First-principles data

Formula, Symmetry, Theory, Result
monoclinic La4AuC, C2/c, DFT-r2SCAN, La 5d partial density of states at the Fermi level per eV per La atom 1.13; La 4f partial density of states at the Fermi level per eV per La atom 0.10; Au 5d partial density of states at the Fermi level per eV per Au atom 0.083; C 2p partial density of states at the Fermi level per eV per C atom 0.20
Ag4Zn2Al5, C2/m, DFT-r2SCAN, Ag 4d partial density of states at the Fermi level per eV per Ag atom 0.039; Zn 3d partial density of states at the Fermi level per eV per Zn atom 0.006; Al 3p partial density of states at the Fermi level per eV per Al atom 0.21
monoclinic Ag3Ga3Al2, C2/m, DFT-r2SCAN, Ag 4d partial density of states at the Fermi level per eV per Ag atom 0.050; Ga 4s partial density of states at the Fermi level per eV per Ga atom 0.097; Ga 4p partial density of states at the Fermi level per eV per Ga atom 0.30; Al 3p partial density of states at the Fermi level per eV per Al atom 0.29
VFe2Ir5, Fmm2, DFT-r2SCAN, V 3d partial density of states at the Fermi level per eV per V atom 1.05; Fe 3d partial density of states at the Fermi level per eV per Fe atom 0.56; Ir 5d partial density of states at the Fermi level per eV per Ir atom 0.57